{"compound": "tetragonal Cu1 Ga1 Mg2 Se4", "space_group": "I-42m, tetragonal", "method": "r²SCAN+rVV10", "formation energy [eV per atom]": -0.97}